First-principles data

DFT (r2SCAN) predicts that orthorhombic SnPd5Mg2 (space group No. 55) has an unscreened Drude ħω_p of 3.72 eV, a localised surface plasmon Q factor (−ε1/ε2) for 633 nm light of 0.62, a solar absorptance at zero transmittance of 35 %, a daylight transmittance of a 10 nm film of 25 %, a width of the energy range where the principal components of Re ε differ in sign of 0.00 eV and a mean ε2 over 800–2500 nm (interband only, no Drude term) of 47.
r²SCAN+rVV10 predicts that orthorhombic Na3Br2Cl (space group No. 71) has a C44 of 11.7 GPa, a C55 of 23.0 GPa and a C66 of 11.8 GPa.
DFT (r2SCAN) predicts that cubic AuCu4La (space group No. 216) has a reflectance dip wavelength of 450 nm and a reflectance at the local minimum of the reflection spectrum of 52 %.
r²SCAN+rVV10 predicts that CdPSe2S (space group C2/m) has an average electron effective mass of 0.26 m_e.
r²SCAN+SOC predicts that low gallium albite (GaNaSi3O8) has a spin-orbit-induced spin splitting in the valence band of 0.00 meV, a VB spin-splitting coefficient α of 0.00 eV Å, a CB spin splitting of 0.00 meV and a spin-splitting coefficient α for conduction electrons of 0.00 eV Å.
DFT (r2SCAN) gives Sr5YIn6 (space group Immm) a C11 of 71.2 GPa, a C12 of 23.6 GPa, a C13 of 7.9 GPa, a C22 of 57.3 GPa, a C23 of 25.5 GPa and a C33 of 71.3 GPa.
DFT (r2SCAN) gives orthorhombic SnCu2O3 (space group No. 44) an absorptive part of the interband relative permittivity at 3 eV of 2.6 and an absorptive part of the interband relative permittivity at 5 eV of 3.4.
r²SCAN+SOC gives orthorhombic K2PO3F (space group No. 62) a spin-orbit-induced spin splitting in the valence band of 0.00 meV, a VB spin-splitting coefficient α of 0.00 eV Å, a CB spin splitting of 0.00 meV and a spin-splitting coefficient α for conduction electrons of 0.00 eV Å.